Q: What does r2SCAN give for thallium antimonide(10-10) (#186)?
A: The workfunction is 4.51 eV.

Q: What does r2SCAN+D4 give for LaTe5(081) (#63)?
A: The workfunction is 5.46 eV.